According to r2SCAN+D3(BJ), C24H20O4 [P21/c] (at 2 GPa) (remark: without LO-TO splitting) has a highest zone-center phonon frequency of 3271 cm-1.
According to GGA-PBEsol, orthorhombic CoV2Ti [Immm] (remark: without LO-TO splitting) has a highest zone-center phonon frequency of 314 cm-1.
At the r²SCAN level, cubic EuPo (europium polonide) [Fm-3m] (remark: without LO-TO splitting) shows a highest zone-center phonon frequency of 94 cm-1.
According to SG4, tetragonal AlZn2NaSe4 [I-42m] (remark: without LO-TO splitting) has a highest zone-center phonon frequency of 358 cm-1.